DFT results

Compound & Case & Method & Remark & Result \\
\hline
hydroxylated α-cristobalite SiO$_{2}$(101) with 4.9 single silanols per nm² & reaction O-H* + ZrCp(NMe2)3 → O-Zr(C5H5)(NMe2)2* + HNMe2 (first ligand exchange), 1.63 nm² simulation cell & r²SCAN+rVV10 & the saddle covers only a later part of the step & net charge of the reacting O atom from Bader analysis of the transition state -1.60 e; net charge of the reacting H atom from Bader analysis of the transition state 0.46 e; net charge of the reacting Zr atom from Bader analysis of the transition state 2.30 e; net charge of the reacting N atom from Bader analysis of the transition state -1.18 e \\
amorphous HfO2 with 6.7 OH per nm² & reaction O-H* + HfCpCl3 → O-HfCl3* + CpH (HfCpCl3 = trichloro(cyclopentadienyl)hafnium) at a full inhibitor layer of (dimethylamino)trimethylsilane (bound by SiMe3(NMe2) + H* → SiC3H9* + C2H7N; 2.5 per nm²), 1.19 nm² cell & r²SCAN+rVV10 & one patch of a glass that a learned potential made & q$_{B}$(reacting O, TS) from Bader charge analysis -1.32 e; q$_{B}$(reacting H, TS) from Bader charge analysis 0.37 e; q$_{B}$(reacting Hf, TS) from Bader charge analysis 2.50 e; q$_{B}$(reacting C, TS) from Bader charge analysis -0.29 e \\
bare anatase TiO$_{2}$(101) & etch step *Ti + *OH + HCl(g) → *Ti-Cl + H2O(g) (HCl turning OH into H2O; once the site has reacted with 1 HCl), in-plane supercell area: 1.16 nm2 & r²SCAN+rVV10 & - & Bader charge of the reacting O atom in the activated complex -1.25 e; Bader charge of the reacting Cl atom in the activated complex -0.49 e; Bader charge of the reacting H atom in the activated complex 0.48 e \\
hydroxyl-covered α-Al$_{2}$O$_{3}$(0001) surface bearing 15.3 bridging OH groups nm⁻² & reaction O-H* + O-GaMe2* → (O)2GaMe* + CH4 (later ligand exchange; following O-H* + GaMe3 → O-GaMe2* + CH4; the grafted Ga is bonded to one O and one OH of the surface), 1.37 nm² simulation cell & r²SCAN+rVV10 & - & net charge of the reacting O atom from Bader analysis of the transition state -1.57 e; net charge of the reacting H atom from Bader analysis of the transition state 0.38 e; net charge of the reacting Ga atom from Bader analysis of the transition state 1.71 e; net charge of the reacting C atom from Bader analysis of the transition state -0.39 e \\